First-principles data

1. beta-gallium sesquioxide, Fe_Ga-Mg_Ga, in its lowest form at each charge: DD-r2SCAN (remark: not checked against measurements) relaxation volume (charge 0) 1.9 Å³
2. Pt in Fm-3m, Ge on Pt's site next to a vacancy of Pt, in the lowest form on its migration path: RPBE (remark: the same calculation in PBEsol missed its lab check) relaxation volume -7.2 Å³
3. Si (elemental silicon), Pt_Si-S_Si, in its lowest form at each charge: DD-r2SCAN relaxation volume (charge +1, Fermi level at the valence band top) -4.0 Å³, relaxation volume (charge +1, Fermi level at the conduction band bottom) -6.7 Å³, slope of the formation energy with tensile biaxial strain in the (001) plane (charge +1, Fermi level at the valence band top, minimum over orientations) -18 meV/%, slope of the formation energy with tensile biaxial strain in the (001) plane (charge +1, Fermi level at the valence band top, maximum over orientations) 56 meV/%, slope of the formation energy with tensile strain under uniaxial stress along [110] (charge +1, Fermi level at the valence band top, minimum over orientations) -35 meV/%, slope of the formation energy with tensile strain under uniaxial stress along [110] (charge +1, Fermi level at the valence band top, maximum over orientations) 87 meV/%
4. TiSi2 (titanium disilicide) in Fddd, interstitial iodine diffusion, at rest I takes a site of Si and pushes that atom out, with a the shortest axis and c the longest, at the highest saddle for diffusion within the (010) plane, I next to 4 Ti and 6 Si, host Si displaced off the lattice sites: DFT-r2SCAN (remark: rough, from a coarse k-mesh) relaxation volume 34.8 Å³
5. beta-trisilicon tetranitride in P63/m, B_Si-Mg_Si, in its lowest form at each charge: DD-r2SCAN (remark: not checked against measurements) relaxation volume (charge -2, Fermi level at the valence band top) 3.2 Å³, relaxation volume (charge -2, Fermi level at the conduction band bottom) -1.4 Å³
6. 4H-carborundum in P63mc, Cl_C-Ti_Si, in its lowest form at each charge: DFT-HSE06 (remark: not checked against measurements) relaxation volume (charge +2, Fermi level at the valence band top) 15.1 Å³, relaxation volume (charge +2, Fermi level at the conduction band bottom) 15.9 Å³, slope of the formation energy with tensile biaxial strain in the (001) plane (charge +2, Fermi level at the valence band top) -599 meV/%, slope of the formation energy with tensile strain under uniaxial stress along [100] (charge +2, Fermi level at the valence band top, minimum over orientations) -243 meV/%, slope of the formation energy with tensile strain under uniaxial stress along [100] (charge +2, Fermi level at the valence band top, maximum over orientations) -225 meV/%
7. alpha-aluminum(III) oxide, Re_Al, in its lowest form at each charge: DD-r2SCAN (remark: not checked against measurements) relaxation volume (charge 0) 8.7 Å³
8. RhAl in Pm-3m, P migration by the interstitial mechanism, at the highest saddle for diffusion in three dimensions, P next to 3 Al and 2 Rh, host Al displaced off the lattice sites: DFT-r2SCAN (remark: rough, from a coarse k-mesh) relaxation volume 25.6 Å³